Relaxed structures from a DFT study of the reaction SiHCl3* → SiCl3* + H* on Si-terminated C54-TiSi2(111) precovered with 8.8 Br per nm²

They can include metastable forms and reference structures, such as a clean host or a free molecule. Learned potentials proposed many of the starting structures, and made any amorphous part.

A slab (Br12Si48Ti24), relaxed in rev-vdW-DF2 with the first 30 atoms held:
84
Lattice="11.8869 0 0 -3.2621 11.4608 0 0 0 25" pbc="T T F"
Si 0.07 2.651 6
Si 6.014 2.651 6
Si 2.945 6.471 6
Si 8.889 6.471 6
Si -0.123 10.292 6
Si 5.82 10.292 6
Si 3.042 1.896 6.934
Si 8.986 1.896 6.934
Si -0.026 5.716 6.934
Si 5.917 5.716 6.934
Si 2.849 9.536 6.934
Si 8.792 9.536 6.934
Ti 5.072 0.384 7.256
Ti 11.016 0.384 7.256
Ti 2.004 4.204 7.256
Ti 7.947 4.204 7.256
Ti -1.065 8.024 7.256
Ti 4.879 8.024 7.256
Ti -0.968 3.448 8.19
Ti 4.975 3.448 8.19
Ti 1.907 7.269 8.19
Ti 7.85 7.269 8.19
Ti -1.162 11.089 8.19
Ti 4.782 11.089 8.19
Si 1.062 1.936 8.512
Si 7.005 1.936 8.512
Si 3.937 5.757 8.512
Si 9.88 5.757 8.512
Si 0.868 9.577 8.512
Si 6.812 9.577 8.512
Si 3.924 1.236 9.448
Si 6.865 5.033 9.401
Si 0.933 5.058 9.385
Si -2.123 8.82 9.443
Si 3.819 8.889 9.42
Si 9.895 1.214 9.471
Si 2.889 3.521 9.694
Si 8.858 3.511 9.696
Si -0.188 7.294 9.705
Si 5.781 7.264 9.697
Si 8.624 11.088 9.698
Si 2.636 11.163 9.694
Si 0.053 2.724 10.538
Si 5.989 2.722 10.544
Si 3.056 6.652 10.499
Si 5.743 10.328 10.624
Si -0.182 10.301 10.733
Si 8.84 6.465 10.752
Ti 7.693 8.714 10.884
Ti -0.979 4.993 10.991
Ti 4.944 5.004 11.072
Ti 1.832 8.788 11.095
Ti 2.003 1.167 11.196
Ti 7.964 1.209 11.241
Si 1.095 6.558 11.922
Si 3.671 10.34 11.902
Ti 10.813 0.284 11.999
Si 3.988 2.813 11.988
Ti 1.815 4.129 12.04
Ti 7.872 4.178 11.965
Ti -1.231 7.902 12.039
Ti 4.809 8.029 11.974
Si -2.31 10.29 11.973
Ti 4.903 0.407 12.062
Si 10.011 2.794 12.119
Si 6.857 6.49 12.166
Si 3.301 6.097 12.954
Si 0.307 2.257 13.1
Si 6.089 2.681 13.134
Si 7.572 9.53 13.372
Si 8.581 7.373 13.528
Br 2.891 0.642 13.637
Br -0.494 5.685 13.57
Si 1.608 8.931 13.65
Br 8.834 0.459 13.66
Br 8.937 3.791 14.256
Br 5.372 8.644 14.383
Br 2.736 4.22 14.545
Br -0.655 8.974 14.47
Br 2.452 10.944 14.618
Br 0.134 1.753 15.345
Br 5.9 2.778 15.44
Br 2.22 7.583 15.454
Br 8.474 6.937 15.787
